DFT results

Crystal  Symmetry  Functional  Direct contribution to the absorption coefficient at 589 nm [per μm]  Ideal solar cell efficiency for a 0.5 μm thick absorber with direct absorption only [%]
K3OI  Pm-3m  r2SCAN+rVV10 shifted to the HSE06 gap  0.00  12.8
half-Heusler HfCoSb  F-43m  r2SCAN shifted to the HSE06 gap  0.00  6.5
RbK2MnH6  Fm-3m  r2SCAN shifted to the HSE06 gap  0.00  1.0
In7Br9  Pa-3  r2SCAN+rVV10 shifted to the HSE06 gap  0.00  12.0
CuFeCr4Se8  F-43m  r2SCAN shifted to the HSE06 gap  30  10.9
K2PoTeO6  Fm-3m  r2SCAN shifted to the HSE06 gap  0.00  0.8
YCu4Co3O12  Im-3  r2SCAN+U shifted to the HSE06 gap  0.00  16.5
ZnIr2Te4  Fd-3m  r2SCAN+rVV10 shifted to the HSE06 gap  17  21.5
In4SnSe4  Pa-3  r2SCAN+rVV10 shifted to the HSE06 gap  4.3  27.1
Hg3Te2Br2  I213  r2SCAN+rVV10 shifted to the HSE06 gap  0.00  6.5
Ag4Cu6F19  I23  r2SCAN shifted to the HSE06 gap  27  23.3
CrV2O7  Pa-3  r2SCAN+U shifted to the HSE06 gap  44  21.8